Calculated properties

FeGaMg (space group P4/nmm, #129); r2SCAN + spin-orbit coupling; magnetic anisotropy constant: -0.49 MJ/m³; magnetic anisotropy energy: -0.15 meV per magnetic atom
C₅H₈Cl₃MnNO (space group P2₁/c, #14); r2SCAN + spin-orbit coupling; magnetic anisotropy constant: 0.025 MJ/m³; magnetic anisotropy energy: 0.035 meV per magnetic atom
NaSr2IO6 (space group P21/c), holes; r2SCAN + spin-orbit coupling (remark: The holes are so heavy that they may hop rather than move in bands, which the calculation assumes); highest power factor over relaxation time (300 K): 10 ×10¹⁰ W/(m K² s); highest power factor over relaxation time (600 K): 10 ×10¹⁰ W/(m K² s); highest power factor over relaxation time (900 K): 10 ×10¹⁰ W/(m K² s)
Nb3SBr7 (space group P3m1); r2SCAN+rVV10 shifted to the HSE06 gap; direct absorption at 589 nm: 5.5 per μm